{"formula": "ferroelectric orthorhombic hafnium oxide", "case": "Zr atom occupying a Hf lattice site, net magnetization 0 μB (q = 0), 1 μB (q = -1)", "xc": "HISS", "remark": "the host itself traps this carrier about as well; this method missed its lab check", "acceptor ionization energy (−/0) [eV]": 6.37, "acceptor level (−/0) below Ec [eV]": 0.60}